At the PBEsol level, ordered Hf0.5Zr0.5O2 in I41/a, no. 88 shows a volume per atom of 10.9 A^3/atom.
At the r2SCAN level, Te substituting for P (site 1 of 3) in Ca2Cu6P5 in I4/mmm (10% Te) shows a D(E) averaged from about 0.4 eV below to about 0.4 eV above EF of 0.312 states/eV per atom.
At the HSE06@PBE level, the (11-20) surface of MgHgS2 in R3m (8.3 Å film) shows an E_vac − E_CBM of 4.19 eV.
At the PBEsol level, the (111) surface of diamond-cubic Ge in Fd-3m (9.9 Å film, hydrogen-capped) shows an E_surf with the bulk solid and H2 molecules as reference states of 0.311 J/m².
According to PBEsol, In substituting for Cd (site 1 of 5) in Cd5S3Se2 in R3m (6.67% In) (remark: doubtful: the moment doesn't fit the electron count, so bands are partly filled on this k-mesh) has a total spin magnetic moment of the cell of 0.556 Bohr magnetons and a largest single-site spin moment (m_max) of 0.086 Bohr magnetons.
According to r2SCAN+rVV10, ordered Sn0.5Ge0.5C in P21/m, no. 11 (remark: doubtful: it includes the strain energy of another functional's geometry) has a formation energy of 0.65 eV/atom.
According to r2SCAN, a (11-20) slab of In3P2As in P3m1, no. 156 (d_slab = 8.4 Å) has an E_vac − E_VBM of 5.35 eV.
At the PET-OMat-S (machine-learned potential) level, RhRu3 in Imm2, no. 44 shows a volume per atom of 13.8 A^3/atom.